Simulation summary

crystal & symmetry & theory & D(E) averaged from about 0.2 eV below to about 0.2 eV above E_F [states/eV per atom] \\
\hline
VRh2Pt & Ama2 & HSE06 & 0.537 \\